Computed values

At the r2SCAN meta-GGA level, a Ga atom (bonded to 4 O; 3.66 Å from the defect) at an O vacancy (charge 0; the missing O was bonded to 1 Ga and 2 Zn; nearest metals Zn at 1.8 Å, Zn at 2.4 Å, Ga at 3.5 Å, Zn at 3.6 Å and Zn at 3.6 Å) in InGaZnO4 in the amorphous phase (remark: not checked against measurements; a learned potential made the glass; it may ionize in a larger cell; includes a lasting rearrangement of the glass; with the core hole its sign may differ) shows an initial-state Ga 1s core-level binding energy shift relative to the Ga average in the defect-free film of -0.08 eV and a Ga 1s binding energy shift without final-state effects, relative to the same atom in the absence of the defect of -0.33 eV. According to r2SCAN+rVV10, the band of the skeletal bend at C bonded to two C and Si (mixed with the C-C stretch of CH bonded to two C; antisymmetric Si-O stretch of O bonded to two Si; one mode per cell) at the reacting site after the step O-H* + SiPh(OMe)3 → O-SiPh(OMe)2* + MeOH on α-cristobalite SiO2(101) slab bearing 4.9 single silanols (≡Si-OH) per square nanometer of surface (1.6 nm² cell) (remark: the product may have lower forms) has an assigned motion's contribution to the vibrational band of 20 %. At the DD-RSH-CAM level, a S-for-O substitution in ferroelectric orthorhombic hafnium dioxide (on the 4a site with 3 Hf + 1 O neighbours at a mean 2.21 Å) (remark: this charge state isn't settled) shows a distance between S and its nearest neighbor O in the +4 charge state of 1.56 Å, a S off-site displacement, q = +4 of 1.22 Å, a distance between S and its nearest neighbor O in the +2 charge state of 1.65 Å, a S off-site displacement, q = +2 of 0.25 Å, a distance between S and its nearest neighbor Hf in the 0 charge state of 2.35 Å and a S off-site displacement, q = 0 of 0.42 Å. At the r2SCAN+rVV10 level, wurtzite Al0.75Sc0.25N with Zn on 4.17% of the cation sites and Hf on 4.17% of the cation sites (stress-free, one quasi-random Al32Sc12Hf2Zn2N48 cell) shows an ε11^S (static, ⊥ c) of 9.42 and an ε∥(0) for E ∥ c at fixed strain of 12.70.